First-principles data

At the mTASK level, AgC<sub>4</sub>N<sub>4</sub>Ni (space group No. 63) shows a calculated band gap of 0.47 eV.

According to PET-MAD-S 1.6+D3(BJ) (machine-learned potential), Cl<sub>6</sub>CsSrTl (space group No. 149) has a volume of 37.2 Å³ per atom.

According to HSE06, WC-type ruthenium monoboride ((11-20)-plane biaxial strain: +2.4%) has a density of states within about 0.2 eV of the Fermi level of 0.209 states/eV per atom, a mean Fermi velocity of 8.469 10⁵ m/s, an energy relative to the unstrained cell of 25.92 meV/atom and a mean in-plane stress, positive in tension of 17.03 GPa.

According to r2SCAN+SOC, Cs3K2AgSb2 (space group R-3m) (-1.5% biaxial strain in the (0001) plane) has a volume of 40.8 Å³ per atom.

According to HSE06, Al<sub>2</sub>Au<sub>2</sub>CuSc<sub>2</sub>Zn (space group No. 115) has a volume of 16.6 Å³ per atom.

At the PET-MAD-S 1.6 (machine-learned potential) level, AlInSn<sub>2</sub> (space group No. 123) shows a volume of 24.2 Å³ per atom.

According to PBEsol on HSE06 bands + SOC, magnesium telluride (space group No. 166) (remark: doubtful) has an electron mobility at 300 K (mean over directions) of 104.6 cm²/(V s), an electron mobility at 300 K (in the basal plane) of 122.4 cm²/(V s), an electron mobility at 300 K (along c) of 69.11 cm²/(V s), an electron mobility at 300 K (in the strained plane, on average) of 122.4 cm²/(V s), an electron mobility at 300 K (normal to the strained plane) of 69.11 cm²/(V s) and a hole mobility at 300 K (mean over directions) of 70.76 cm²/(V s).

According to MS-B86bl, Au<sub>2</sub>MoTa (space group No. 65) has a density of states within about 0.2 eV of the Fermi level of 0.859 states/eV per atom and a mean Fermi velocity of 4.193 10⁵ m/s.

According to PET-MAD-S 1.6 (machine-learned potential), BaAlSiF (space group P4/nmm) (remark: without LO-TO splitting) has a highest zone-center phonon frequency of 402 cm⁻¹.

According to r²SCAN, IO<sub>6</sub>RhSr (space group No. 149) has a density of 5.429 g/cm³, a mean distance to the nearest neighbour of 1.991 Å, a lattice constant a of 5.209 Å, a lattice constant c of 5.382 Å and a mean distance from the Sr site to its 6 nearest neighbours of 2.514 Å.

At the PBEsol level, BeCd<sub>2</sub>MgS<sub>4</sub> (space group No. 6) shows a static dielectric constant of 8.7.

At the G0W0+BSE level, ZrTiSi2O8 (space group Immm) shows a binding energy of the lowest direct exciton of 0.467 eV.

At the optB88-vdW level, Ba<sub>2</sub>PbSSe<sub>3</sub>Sn (space group No. 6) shows a shear modulus (Hill average) of 21.96 GPa, a Young's modulus (Hill average) of 55.46 GPa, a Poisson's ratio (Hill average) of 0.263, a longitudinal speed of sound in a polycrystal of 3.533 km/s and a transverse speed of sound in a polycrystal of 2.003 km/s.

According to revTPSS, Nb<sub>3</sub>TaTi<sub>2</sub> (space group No. 65) has a density of states within about 0.2 eV of the Fermi level of 1.727 states/eV per atom.

At the optB86b-vdW level, Ir<sub>2</sub>PdZn<sub>4</sub> (space group No. 139) shows a calculated band gap of 0.00 eV.

At the PBEsol+D3(BJ) level, In<sub>2</sub>LiSbTe<sub>2</sub> (space group No. 119) ((110)-plane biaxial strain: -0.75%) shows a volume of 31.2 Å³ per atom.